Calculated properties

non-crystalline SiCN hydrogenated to 21 at.% H (cell formula Si46N32C26H28), reaction Si-C + H2 → Si-H + H-C of one molecule with one Si-C bond, one bond of length 1.9 Å, chosen for low product energy, between the attacked Si (bound to 2 N and 2 C) and the departing C (bound to 3 Si, at 110° and 117° to the bond) by transition-state theory on r2SCAN+rVV10 (remark: not checked against measurements; the glass is a bond-switching model; other bonds change too; no tunnelling or back reaction) -> log10 of the frequency factor in s⁻¹ at 25 °C, zero-point term included 13.4, log10 of the frequency factor in s⁻¹ at 400 °C, zero-point term included 13.2, log10 of the frequency factor in s⁻¹ at 900 °C, zero-point term included 13.2
GeS2 glass, reaction S-S + CH3OH → S-OCH3 + H-S of one molecule with one S-S bond, one 2.06 Å target bond screened for a low TS, attacked S coordinated by 1 S and 1 Ge, leaving S coordinated by 1 S and 1 Ge at 100° to the bond by transition-state theory on r2SCAN+rVV10 (remark: not checked against measurements; a learned potential made the glass; other bonds change too; the highest of 2 saddles; a higher saddle may lie on the way; no tunnelling or back reaction) -> log10 of the frequency factor in s⁻¹ at 900 °C, zero-point term included 11.1
organosilicate glass (SiCOH) with CH3/Si = 1 (Si22C22O33H66 model), reaction Si-O + H2S → Si-SH + H-O of one molecule with one Si-O bond, single typical site: bond length 1.62 Å, Si under attack with 3 O and 1 C neighbors, departing O with 2 Si neighbors and a bond angle of 148° by transition-state theory on r2SCAN+rVV10 (remark: not checked against measurements; the glass is a bond-switching model; rough, as the saddle's unstable mode wasn't resolved; no tunnelling or back reaction) -> log10 of the frequency factor in s⁻¹ at 900 °C, zero-point term included 11.5
As2Se3 glass, reaction Se-Se + HCl → Se-Cl + H-Se of one molecule with one Se-Se bond, typical single bond, r = 2.35 Å, attacked Se (1 Se, 1 As), leaving Se (1 Se, 1 As, 103° to the bond) by transition-state theory on r2SCAN+rVV10 (remark: not checked against measurements; a learned potential made the glass; other bonds change too; rough, as the saddle's unstable mode wasn't resolved; no tunnelling or back reaction) -> log10 of the frequency factor in s⁻¹ at 900 °C, zero-point term included 12.9
borophosphosilicate glass with three B and two P to 14 Si (modelled as Si28B6P4O75), reaction P-O + CH3OH → P-OCH3 + H-O of one molecule with one P-O bond, at one 1.56 Å bond picked for a low transition state, with the attacked P bonded to 4 O, and the leaving O to 1 P and 1 Si at an angle of 147° to the bond by transition-state theory on r2SCAN+rVV10 (remark: not checked against measurements; the glass is a bond-switching model; the highest of 2 saddles; the H passes by way of another atom; a higher saddle may lie on the way; no tunnelling or back reaction) -> log10 of the frequency factor in s⁻¹ at 25 °C, zero-point term included 13.7, log10 of the frequency factor in s⁻¹ at 400 °C, zero-point term included 12.6, log10 of the frequency factor in s⁻¹ at 900 °C, zero-point term included 12.2